LuN (Fm-3m), +1.6% biaxial strain in the (001) plane by LDA -> electronic DOS in a window of about ±0.2 eV centered on the Fermi energy 0.045 states/eV per atom, energy relative to the unstrained structure 8.611 meV atom⁻¹, mean biaxial stress (tension positive) 7.054 GPa
AsNbO₄ (Cmcm) by CHGNet 0.3.0 (machine-learned potential) (remark: without LO-TO splitting) -> highest-frequency Γ mode without LO–TO splitting 742 1/cm
ordered In₀.₇₅Al₀.₂₅N (Pm) by SevenNet-0 (machine-learned potential) -> E_f -0.27 eV/atom
AuAlNI (R3m) by r²SCAN+D3(BJ) -> D_calc 7.385 g/cc, avg. NN distance rNN 2.447 Å, cell parameter a 3.101 Å, c-axis lattice parameter 29.55 Å, avg. NN distance at the Al site (3 neighbors) 1.793 Å
AlNi (R3̄m), initial space group C2/m by AM05 -> polycrystalline shear wave velocity 3.478 km/s, θD from the mean sound velocity 503.2 K
WMoN2 (P3m1), at 4 GPa by PET-MAD-S 1.6 (machine-learned potential) -> cell volume per atom 9.9 Å^3/atom
CaO₈Sc₂Si₂ (P3̄c1), -2.4% biaxial strain parallel to (0001), zero out-of-plane strain by HSE06 -> calculated Eg 6.46 eV
ordered Sn₀.₅Ge₀.₅ (R3m), biaxial ε∥ = +2%, (0001) plane by PBEsol -> cell parameter a 4.398 Å, c-axis lattice parameter 53.06 Å, D_calc 5.363 g/cc, avg. NN distance rNN 2.623 Å, shortest bond length from Sn to its first coordination sphere 2.650 Å, longest Sn–neighbour distance in the first coordination sphere 2.827 Å